Relaxed structures from a DFT study of the aqueous cleavage of the Hf-O bond of Hf(OH)3-OSi(OH)3 (a cluster model of a silicate of Hf) by HF with H3O⁺; 3 further explicit waters, its parts already together

They can include metastable forms and fragments. Learned potentials proposed many of the starting structures.

An intermediate (1 F, 16 H, 1 Hf, 11 O and 1 Si atoms, charge +1, singlet), relaxed in B3LYP-D4 in a continuum of water:
30
pbc="F F F"
O 1.072 -2.604 0.234
Si 1.78 -1.369 1.01
O 1.909 -1.894 2.551
O 3.218 -0.899 0.429
O 0.789 -0.019 0.897
Hf 0.907 2.05 -0.147
O -1.25 2.216 0.599
O 0.71 3.648 -1.209
O -0.015 0.842 -1.782
F 1.406 2.815 1.611
O 2.772 1.447 -0.657
O -1.719 -0.218 1.601
O -2.938 -1.88 -0.177
O -0.646 -1.717 -1.645
H 0.477 -2.373 -0.525
H 2.464 -1.39 3.166
H 3.206 -0.015 -0.045
H -1.625 1.392 1.009
H 0.56 4.392 -1.8
H -0.581 1.267 -2.444
H 3.182 1.619 -1.517
H -0.716 -2.16 -2.505
H -2.224 -0.848 1.027
H -0.151 -0.174 1.233
H -1.973 -0.402 2.518
H -3.756 -1.535 -0.57
H -0.265 -0.13 -1.741
H -3.16 -2.774 0.13
H -1.904 2.534 -0.045
H -1.528 -1.819 -1.206
